Task: estimate the PBE0-D3(BJ) result for the gas-phase reaction HfCl(OMe)3 → HfCl(OMe)2 + OMe (remark: not checked against measurements).
Answer: bond dissociation enthalpy at 298 K 472.0 kJ/mol and reaction entropy at 298 K and 1 bar 175 J/(mol K)

Task: estimate the rev-vdW-DF2 result for an adatom of Cl on free-standing pentagonal monolayer PdS2 (remark: such values missed their lab check).
Answer: transition level above valence band (+1/0) -0.22 eV, transition level below conduction band (+1/0) 1.51 eV and transition level relative to the vacuum level (+1/0) -6.00 eV

Task: estimate the r2SCAN result for O on F's site next to O on F's site in CaF2 (space group Fm-3m) (charge 0, atom: F with 4 Ca at 2.30 to 2.46 Å, 3.1 Å from the defect).
Answer: Bader charge of F (ground state) -0.85 e and change in the Bader charge of F (from the perfect crystal) 0.00 e

Task: estimate the r2SCAN result for an Au interstitial in bixbyite indium sesquioxide (most stable configuration on the diffusion path) (remark: not checked against measurements).
Answer: relaxation volume (charge +1, Fermi level at the valence band top) 18.7 Å³ and relaxation volume (charge +1, Fermi level at the conduction band bottom) 24.1 Å³

Q: What does PBEsol give for hexagonal Rh5B4 (space group P63/mmc) (relaxed using the r2SCAN functional)?
A: The product ρλ of resistivity and mean free path (constant mean free path, along a) is 16.3 ×10⁻¹⁶ Ω m², the product ρλ of resistivity and mean free path (constant mean free path, along c) is 14.4 ×10⁻¹⁶ Ω m² and the product ρλ of resistivity and mean free path (constant mean free path, from the conductivity's mean over directions) is 15.6 ×10⁻¹⁶ Ω m².

Task: estimate the PBEsol result for a substitutional Te impurity in diamond-cubic germanium (net charge +2 e) (remark: from a small supercell, whose images affect the defect strongly; the host's gap nearly or wholly closes in this functional).
Answer: on-site force constant of Te (in any direction) 7.3 eV/Å²

Task: estimate the TASK on r2SCAN geometries result for S-substituted InAs (F-43m, As-site dopant fraction 6.25%, dopant concentration 1.1×10²¹ cm⁻³) (neutral dopants in a periodic supercell, lattice constants fixed at the undoped r2SCAN+rVV10 values, without SOC) (remark: not checked against measurements).
Answer: dopant scattering potential for electrons (rms matrix element times cell volume, between states 1.03 Å⁻¹ apart and 1.19 eV from the band edge) 46 eV Å³

Task: estimate the rev-vdW-DF2 result for CH3N(CH)CH2CN(CH3)CH3 adsorbed on Ni(111).
Answer: shortest bond from adsorbate C to surface Ni 1.85 Å, shortest bond from adsorbate N to surface Ni 2.01 Å, longest C-N bond length within the adsorbate 1.48 Å and C-C bond length within the adsorbate 1.53 Å

Q: What does r2SCAN+rVV10//rev-vdW-DF2 give for the loss of one H atom from adsorbed CH2C(O)O to the Rh(211) surface, leaving CHC(O)O* and H* (remark: the same calculation in rev-vdW-DF2 missed its lab check; the slab's lower magnetic state isn't used)?
A: The activation barrier from the adsorbed reactant is 0.72 eV.

Task: estimate the RPBE on r2SCAN geometries result for a substitutional Ru impurity in cubic copper (Cu) (space group Fm-3m) (remark: not checked against measurements).
Answer: solution energy (against bulk Ru) 1.02 eV

Task: estimate the r2SCAN result for interstitial Ir in wurtzite GaN (space group P63mc) (net spin 1 μB at charge 0 and 0 μB at charge -1) (remark: from an extrapolated curve; such barriers missed their lab check, and real ones can be far lower).
Answer: classical capture barrier from the configuration-coordinate curves (hole capture at charge -1) 1.21 eV

Q: What does r2SCAN+rVV10//rev-vdW-DF2 give for the loss of one H atom from adsorbed CCHO to the Mo(321) surface, leaving CCO* and H* (remark: the same calculation in rev-vdW-DF2 missed its lab check)?
A: The activation barrier from the adsorbed reactant is 0.86 eV.

Q: What does r2SCAN give for a freestanding (111) thin film (t = 0.54 nm) of cubic rhodium monosilicide (RhSi) (space group P213) (8-atomic-layer slab, asymmetrically terminated, top ending in Rh and truncated 0.81 Å above the next Si layer) (remark: not checked against measurements)?
A: The excess energy over the bulk crystal (0 K) is 0.583 eV/atom and the excess energy per nominal surface area (0 K) is 1.96 J/m².

Q: What does B3LYP-D4/C-PCM give for the third transition state in the aqueous cleavage of the Si-N bond of Si(OH)3-N(SiH3)2 (a cluster model of silicon nitride) by water (helped by ethylenediamine) (3 further explicit waters, etchant at 1 mol/L, associative path; at this point: Si-N breaks and H transfer)?
A: The Si-N distance (bond to the leaving group) is 2.364 Å and the magnitude of the imaginary frequency is 187 cm-1.

Task: estimate the DD-r2SCAN result for Be on C's site in 4H-SiC (space group P63mc) (on the quasi-cubic site of C, net spin 1 μB at charge -1 and 0 μB at charge -2) (remark: the same atoms are lower as another defect).
Answer: mass-weighted displacement ΔQ between the charge states (-1/-2) 0.99 amu^½ Å and largest displacement of an atom between the charge states (-1/-2) 0.08 Å

Q: What does LDA give for rutile TiO2 with 1 Ge for Ti in 8 formula units (stress-free, space group C2/m, the ideal rutile cell's axes a ≤ b, single domain at 0 K and fixed strain) (remark: the same calculation in r2SCAN+rVV10 missed its lab check; undoped rutile TiO2 comes out much too soft)?
A: The permittivity between fields of ±1 MV/cm (along c) is 142, the polarization induced by 1 MV/cm (along c) is 12.47 μC/cm² and the energy density stored at 1 MV/cm (along c) is 5.99 J/cm³.

Q: What does PBEsol give for the (31-43) twin boundary in hcp Re (remark: the same calculation in r2SCAN missed its lab check)?
A: The grain boundary energy is 1.808 J/m².

Task: estimate the r2SCAN result for an In atom (bonded to 6 O; to 5 O without the defect; 2.76 Å from the defect) at interstitial H (charge +1; as a hydroxyl; nearest metals Zn at 2.2 Å, Zn at 2.3 Å, In at 2.7 Å, In at 2.7 Å and In at 2.8 Å) in amorphous In-Ga-Zn-O (In:Ga:Zn = 4:1:1) (remark: such values missed their lab check, which had only other elements; a learned potential made the glass; includes a lasting rearrangement of the glass).
Answer: quadrupole coupling C_Q of ¹¹⁵In 318 MHz and field-gradient asymmetry η 0.62

Task: estimate the binary-encounter-Bethe (BEB) theory on Hartree-Fock orbitals with an ωB97M-V threshold result for gaseous SnF3(OH) (name: trifluoro(hydroxo)tin) (remark: not checked against measurements).
Answer: electron-impact ionization rate coefficient (Maxwellian electrons, kT = 2 eV) 1.7e-17 m³/s, electron-impact ionization rate coefficient (Maxwellian electrons, kT = 3 eV) 2.8e-16 m³/s, electron-impact ionization rate coefficient (Maxwellian electrons, kT = 5 eV) 3.4e-15 m³/s and electron-impact ionization rate coefficient (Maxwellian electrons, kT = 10 eV) 2.8e-14 m³/s

Task: estimate the HSE06 on r2SCAN+rVV10 geometries result for Sc:GaN (layered hexagonal, held planar, 16.7 cat.% Sc, full dopant columns along [0001]) (σ = 0, Ga40Sc8N48 supercell) (remark: not checked against measurements).
Answer: highest filled level relative to the wurtzite phase's (aligned at the anions) 0.74 eV and lowest empty level relative to the wurtzite phase's (aligned at the anions) -0.09 eV

Task: estimate the r2SCAN+rVV10 result for a slab model of the monoclinic Hf0.5Zr0.5O2 (110) surface (P21/c, free-standing, 8 cation layers) (layered Hf/Zr ordering, 4 adsorbed H2O per face, 38 Å² surface cell) (remark: the same calculation in HSE06 missed its lab check; some molecules are loosely bound and turn easily; sensitive to the arrangement of H; the k-mesh can miss a band edge).
Answer: ionisation energy (from the bulk band edge, face with the higher vacuum level) 6.79 eV and ionisation energy (from the bulk band edge, face with the lower vacuum level) 6.67 eV

Task: estimate the r2SCAN result for a freestanding (111) thin film (t = 1.18 nm) of cubic scandium trialuminide (Al3Sc) (space group Pm-3m) (number of atomic layers: 5, T: 300 K, transport axis: [10-1]) (remark: not checked against measurements).
Answer: ballistic conductance per width 5.18 G₀/nm, ballistic conductance per cross-sectional area 0.340 ×10¹⁵ S/m², ratio to the bulk's ballistic conductance per area 0.595 and ratio to the bulk's conductivity (at the same constant relaxation time) 0.329

Q: What does LAK with a full core hole on r2SCAN geometries give for an O atom (of a hydroxyl; neighbours Ga at 1.98 Å (which has 5 O), Zn at 2.04 Å (5 O), Ga at 2.26 Å (5 O); H at 0.967 Å; 0.97 Å from the defect) at interstitial H (charge +1; as a hydroxyl; nearest metals Zn at 2.4 Å, Ga at 2.6 Å, Ga at 2.6 Å, In at 3.1 Å and Zn at 3.2 Å) in low-density a-InGaZnO4 model with ρ = 5.53 g·cm⁻³ (remark: such values missed their lab check; a learned potential made the glass)?
A: The shift of the onset of the O K-edge absorption (relative to the same atom without the defect) is 0.89 eV and the shift of the centroid of the O K-edge absorption (relative to the same atom without the defect) is 0.69 eV.

Task: estimate the r2SCAN+rVV10 result for a free-standing rutile (P42/mnm) SnO2(110) slab with 4 cation layers (2×1 cell, with 2 × (O replaced by 2 F) on each face per 43 Å² cell) (remark: the same calculation in HSE06 missed its lab check; the k-mesh can miss a band edge).
Answer: ionisation energy (from the bulk band edge, mean of both faces) 9.88 eV